Computed values

compound, symmetry, functional, result
La4Tc3O12, R-3, r2SCAN meta-GGA, calculated band gap Eg 1.73 eV
Cs3Mo2Br9, R3m, r2SCAN meta-GGA, largest site-resolved magnetic moment 1.97 Bohr magnetons; saturation magnetic polarisation Js 0.00 T
CrZrF6, P-1, r2SCAN+U, mean atomic volume 15.9 Å3/atom
SrCu2As2, I4/mmm, HSEsol, mean atomic volume 18.3 Å3/atom